non-crystalline HfSiO₄, reaction Hf-O + H2S → Hf-SH + H-O of one molecule with one Hf-O bond, for one 1.97 Å Hf–O bond selected for low product energy, attacked Hf coordinated by 6 O, leaving O by 2 Hf, Hf–O–Hf angle 107° by transition-state theory on r2SCAN+rVV10 (remark: not checked against measurements; a learned potential made the glass; other bonds change too; may be several orders of magnitude too high; the search is unsure in glasses with a metal; the attacked bond doesn't fully break; no tunnelling or back reaction) -> log10 of the number of reactions per bond per second at 25 °C when equilibrated with the gas at 1 bar -1.5
hydrogenated amorphous silicon, with 10% H (modelled as H12Si108), reaction Si-Si + CH3OH → Si-OCH3 + H-Si of one molecule with one Si-Si bond, at one 2.47 Å bond picked for a low transition state, with the attacked Si bonded to 4 Si, and the leaving Si to 4 Si at angles of 102°, 104° and 135° to the bond by transition-state theory on r2SCAN+rVV10 (remark: not checked against measurements; a learned potential made the glass; other bonds change too; some cells of the glass have a lower form; the highest of 3 saddles; no tunnelling or back reaction) -> log10 of the number of reactions per bond per second at 400 °C when equilibrated with the gas at 1 bar 0.8, log10 of the number of reactions per bond per second at 900 °C when equilibrated with the gas at 1 bar 2.4
non-crystalline Y₂O₃, reaction Y-O + NH3 → Y-NH2 + H-O of one molecule with one Y-O bond, site picked for a low product: 2.33 Å bond, attacked Y coordinated by 7 O, leaving O coordinated by 4 Y at 103°, 132°, 139° to the bond by transition-state theory on r2SCAN+rVV10 (remark: not checked against measurements; a learned potential made the glass; other bonds change too; may be several orders of magnitude too high; the search is unsure in glasses with a metal; includes a lasting rearrangement of the glass; no tunnelling or back reaction) -> log10 of the number of reactions per bond per second at 25 °C when equilibrated with the gas at 1 bar -2.4
non-crystalline La₂Si₂O₇, reaction Si-O + H2 → Si-H + H-O of one molecule with one Si-O bond, for a representative 1.61 Å bond between the Si under attack (bound to 4 O) and the leaving-group O (bound to 1 Si and 2 La, at 95° and 139° to the bond) by transition-state theory on r2SCAN+rVV10 (remark: not checked against measurements; a learned potential made the glass; other bonds change too; the search is unsure in glasses with a metal; the attacked bond doesn't fully break; no tunnelling or back reaction) -> log10 of the number of reactions per bond per second at 400 °C when equilibrated with the gas at 1 bar -13.2, log10 of the number of reactions per bond per second at 900 °C when equilibrated with the gas at 1 bar -4.8